DFT results

Q: What does HSE give for the Zn-H pair (Zn(Al)–Hᵢ) in AlN (aluminum nitride) (charge +1, spin 1/2, about Cs symmetry, nucleus: H with 1 N at 1.01 Å and 1 Zn at 1.85 Å, part of the defect, 2.64 Å from the atom with the most spin)?
A: The smallest-magnitude principal value of the ¹H hyperfine tensor is 0.18 MHz, the intermediate-magnitude principal value of the ¹H hyperfine tensor is 1.26 MHz and the ¹H principal hyperfine coupling constant (largest in magnitude) is 6.04 MHz.